Calculated properties

Q: What does ωB97M-V//r²SCAN+rVV10 give for the etch step (*N)SiF3 + PF5(g) → *N(PF4) + SiF4(g) (PF5 breaking the last Si-N back bond; once the site has reacted with 2 HF; the site also has a dative bond) on β-Si3N4(0001) with 6.0 NH2 and 6.0 NH per nm² (1.50 nm² cell) (remark: not checked against measurements; the reference surface relaxed to a lower form)?
A: The adsorption energy E_ads prior to reaction, with negative values for exothermic adsorption is -0.32 eV.

Q: What does HSE06-D3(BJ)//r²SCAN+rVV10 with a ωB97M-V cluster correction give for the reaction B2H6(g) → BH3* + BH3(g) (dissociative adsorption; one BH3 stays on the Ga atom) at the two atoms of one dimer (bare Si and bare Ga) on 2×1-reconstructed Si(001), otherwise H-terminated (periodic surface cell, 2.36 nm²) (remark: not checked against measurements)?
A: The E_ads of the unreacted molecule (negative = bound) is -0.39 eV and the energy change on going from the separated reactants to the separated products is 0.36 eV.

Q: What does RPBE//r²SCAN+rVV10 give for the reaction SiMe3(NMe2) → SiMe3* + NMe2* (dissociative adsorption) on Mo(110) with an ordered (2×1) O adlayer in triply coordinated sites at θ = 1/2 (periodic surface cell, 1.12 nm²) (remark: not checked against measurements)?
A: The E_ads of the unreacted molecule (negative = bound) is 0.90 eV, the reaction energy with the separated reactants as the zero of energy, to the product is 0.50 eV and the product energy referenced to the separated reactants, at the energetically preferred site found is 0.13 eV.

Q: What does RPBE//r²SCAN+rVV10 give for the ligand transfer F* + Si(CH3)4 → CH3* + SiF(CH3)3, which hands CH3 to a top Sc atom (originally bonded to 5 F) on ScF3(100) at its fivefold site (1.62 nm² cell) (remark: not checked against measurements)?
A: The adsorption energy E_ads prior to reaction, with negative values for exothermic adsorption is -0.08 eV, the reaction energy from the separated reactants to the adsorbed products, before desorption is 1.24 eV and the energy of the separated products relative to the separated reactants, in the most stable surface configuration found is 1.83 eV.

Q: What does rev-vdW-DF2//r²SCAN+rVV10 give for the ligand transfer O* + CF4 → O-CF3* + F*, which hands F to a top Zn atom (originally bonded to 3 O) on clean (10-10) facet of wurtzite-structure ZnO (1.34 nm^2 surface supercell) (remark: not checked against measurements)?
A: The adsorption energy E_ads prior to reaction, with negative values for exothermic adsorption is -0.20 eV and the reaction energy with the separated reactants as the zero of energy is -1.42 eV.

Task: estimate the rev-vdW-DF2//r²SCAN+rVV10 result for the etch step (*O)3Si(SH) + H2O(g) → (*O)3Si(OH) + H2S(g) (H2O replacing SH) on α-cristobalite SiO2(101) with 4.9 single silanols per nm² (1.63 nm² cell) (remark: not checked against measurements).
Answer: adsorption energy ΔE_ads of the unreacted species (more negative = more strongly bound) -0.70 eV, ΣE(isolated products) − ΣE(isolated reactants) -0.44 eV, reaction energy from separated reactants to adsorbed products -0.77 eV and energy required to desorb the volatile reaction product 0.33 eV

Q: What does r²SCAN+rVV10 give for the etch step (*Ge)GeF3 + HCl(g) → *GeH + GeClF3(g) (HCl breaking the last Ge-Ge back bond; once the site has reacted with 2 HF) on dimerized Ge(100)-(2×1) with one terminal Ge-H bond per dimer atom (supercell cross-section 1.28 nm²) (remark: not checked against measurements)?
A: The adsorption energy ΔE_ads of the unreacted species (more negative = more strongly bound) is -0.29 eV and the overall reaction energy at the best site identified (reactants and products both separated) is 0.32 eV.

Task: estimate the rev-vdW-DF2//r²SCAN+rVV10 result for the reaction AsH3(g) → AsH2* + H* (dissociative adsorption) at neighbouring atoms of two dimers in one row (bare Si and bare Si) on clean Si(001)-2×1 (2.36 nm² cell) (remark: not checked against measurements).
Answer: E_ads of the unreacted molecule (negative = bound) -0.85 eV

Task: estimate the ωB97M-V//r²SCAN+rVV10 result for the reaction O-InCl2* + H2O → O-InCl(OH)* + HCl (co-reactant's ligand exchange; following O-H* + InCl3 → O-InCl2* + HCl; the grafted In is bonded to three O of the surface) on non-crystalline InGaZnO4 with 6.9 surface OH per nm² (periodic surface cell, 1.16 nm²) (remark: not checked against measurements; one patch of a glass that a learned potential made).
Answer: E_ads of the unreacted molecule (negative = bound) -1.03 eV and energy change on going from the separated reactants to the separated products 0.62 eV

Task: estimate the RPBE//r²SCAN+rVV10 result for the etch step HCl(g) → Cl (on 1 Ga) + H (on 1 As) (HCl splitting its H-Cl bond, starting over Ga and As) on pristine In0.5Ga0.5As(110) (supercell cross-section 1.46 nm²) (remark: not checked against measurements; the alloy is an ordered stand-in).
Answer: adsorption energy ΔE_ads of the unreacted species (more negative = more strongly bound) -0.02 eV, product energy minus the sum of the isolated reactant energies -0.56 eV and energy of the same dissociation (from the separated reactants to its lowest product found, which may be bonded otherwise than in the equation) -0.75 eV

Task: estimate the HSE06-D3(BJ)//r²SCAN+rVV10 result for the reaction GeH4(g) → GeH3* + H* (dissociative adsorption; GeH3 goes to the Ge atom and H to the Si atom) at two neighbouring rebonded atoms at a step's foot (bare Si and bare Ge) on otherwise H-covered Si(001)-2×1 with rebonded SB steps (4.73 nm² cell) (remark: not checked against measurements).
Answer: E_ads of the unreacted molecule (negative = bound) -0.48 eV and reaction energy with the separated reactants as the zero of energy, to the product -2.53 eV

Q: What does rev-vdW-DF2//r²SCAN+rVV10 give for the reaction SiH4(g) → SiH3* + H* (dissociative adsorption; SiH3 goes to the As atom and H to the Ga atom) at two top atoms that surface each other across a trough (bare Ga and bare As) on clean (110)-oriented GaAs surface (periodic surface cell, 1.35 nm²) (remark: not checked against measurements)?
A: The E_ads of the unreacted molecule (negative = bound) is -0.28 eV and the reaction energy with the separated reactants as the zero of energy, to the product is -0.14 eV.